First-principles data

formula, symmetry, system, functional, remark, energy of substitution [eV]
Bi1 Cu2 O2 Se2 Y1, No. 99, "Br on the Se site (Br_Se) (site 1 of 2), substituted fraction x = 1/8", MACE-MPA-0+D3(BJ) (machine-learned potential), "doubtful: the cell, or its vacuum, may be too small for this result", -0.38
Al2 Cu5 Ni1, No. 70, "Hg on the Al site (Hg_Al), substituted fraction x = 1/8", DFT (PBEsol), -, 1.54
O6 Pt1 Sr2 Ti1, No. 87, "Ga on the Pt site (Ga_Pt), substituted fraction x = 1/4", DFT (r2SCAN), -, -3.12
Al1 Co1 Ni1 Ta1, No. 216, "Nb on the Ta site (Nb_Ta), substituted fraction x = 1/8", DFT (PBEsol), -, 0.11
Ru2AlSi, P4/mmm, "Pt substituting for Ru, 1 in 16", DFT (PBEsol), doubtful, -0.64
Al1 La1 Ni1, No. 14, "Si on the Al site (Si_Al), substituted fraction x = 1/8", r2SCAN+SOC, doubtful: it includes the strain energy of another functional's geometry, -0.66
Br4 Cl2 Ni1 Rb2, No. 139, "Pt on the Ni site (Pt_Ni), substituted fraction x = 1/4", DFT (PBEsol), -, -0.62
Ti2IrRhCo2Al2, P-4m2, "Fe substituting for Co (site 1 of 2), 1 in 8", hybrid DFT (HSE06), doubtful: it includes the strain energy of another functional's geometry, 1.22
wolframite-type ScTaO4, -, "vanadium on the Sc site, substituted fraction x = 1/4", r2SCAN+D3(BJ), -, 3.56
Ga1 Nb6 Ti1, No. 38, "Si on the Ga site (Si_Ga), substituted fraction x = 1/4", hybrid DFT (HSE06), doubtful: it includes the strain energy of another functional's geometry, -0.35
MgCdZn2O4, Cmmm, "Cl substituting for O (next to 2 Cd, 2 Mg and 2 Zn), 1 in 16", AM05, doubtful: it includes the strain energy of another functional's geometry, 3.80
Al1 Cd1 Sb1 Se1, No. 160, "Bi on the Sb site (Bi_Sb), substituted fraction x = 1/16", PET-OMat-S (machine-learned potential), -, 0.49
Ca3 O6 W1, No. 148, "vanadium on the W site (site 1 of 2), substituted fraction x = 1/4", SCAN+rVV10, doubtful: it includes the strain energy of another functional's geometry, 2.19
Ag2CdSnSe4, I-42m, "Te substituting for Se, 1 in 20", PET-OMat-S+D3(BJ) (machine-learned potential), -, 0.34
Al2 As6 Ga3 In1, No. 1, "Hg on the In site (Hg_In), substituted fraction x = 1/4", hybrid DFT (HSE06), doubtful, 1.63
N1 Pt1 Rh1 Sr2, No. 123, "C on the N site (C_N), substituted fraction x = 1/6", MACE-MPA-0 (machine-learned potential), -, 1.05
Pb8 S5 Se3, No. 10, "Br on the Se site (Br_Se) (site 1 of 2), substituted fraction x = 1/6", PET-OMat-S (machine-learned potential), -, -0.18
NiSi2, Fm-3m, "Pb substituting for Ni, 1 in 16", DFT (PBEsol), -, 6.20
S2 Te3 Y6 Zn1, No. 12, "I on the Te site (I_Te) (site 1 of 2), substituted fraction x = 1/9", optB88-vdW, doubtful: it includes the strain energy of another functional's geometry, 0.74
B4 Ir3 Rh3 Sc2, No. 10, "Pt on the Rh site (Pt_Rh) (site 1 of 3), substituted fraction x = 1/6", hybrid DFT (HSE06), -, 0.56
Ba3In2O6, I4/mmm, "Lu substituting for Ba (8-fold site), 1 in 9", DFT (PBEsol), -, -1.16
Al5 In2 Sb7, No. 119, "Cd on the Al site (Cd_Al) (site 3 of 3), substituted fraction x = 1/10", r2SCAN-L, doubtful: it includes the strain energy of another functional's geometry, 0.82
Ga2 Te5, No. 87, "Ge on the Te site (Ge_Te) (4-fold site), substituted fraction x = 1/20", DFT (r2SCAN), -, 0.66
Mo7 Ti1, No. 123, "Nb on the Mo site (Nb_Mo) (site 2 of 4), substituted fraction x = 1/28", DFT (r2SCAN), -, -0.11
Cd2 Mg1 Te3, No. 156, "P on the Te site (P_Te) (site 5 of 6), substituted fraction x = 1/18", DFT (PBEsol), -, 1.73
Cu3Au-type VIr3, -, "Na on the vanadium site (Na_V), substituted fraction x = 1/8", SCAN+rVV10, doubtful: it includes the strain energy of another functional's geometry, 3.76
Al4 Ta1 Ti3, No. 123, "Ga on the Al site (Ga_Al) (next to 4 Al and 8 Ti), substituted fraction x = 1/16", PET-OMAD-S (machine-learned potential), -, -0.24
MgLaPd2Ga, I-4m2, "Ge substituting for Ga, 1 in 5", DFT (PBEsol), -, 0.04
As2 Ca1 Ga2, No. 194, "Hg on the Ga site (Hg_Ga), substituted fraction x = 1/28", AM05, doubtful: it includes the strain energy of another functional's geometry, -0.04
Cd1 S3 Zn2, No. 160, "Sb on the Zn site (Sb_Zn) (site 1 of 2), substituted fraction x = 1/8", hybrid DFT (HSE06), doubtful: it includes the strain energy of another functional's geometry, 3.84
Ag2 Ge1 S3, No. 36, "Bi on the Ge site (Bi_Ge), substituted fraction x = 1/6", SG4, doubtful: it includes the strain energy of another functional's geometry, 1.07
HfSHBr, -, "Nb substituting for Hf in a sheet, 1 in 9", DFT (PBEsol), -, 2.71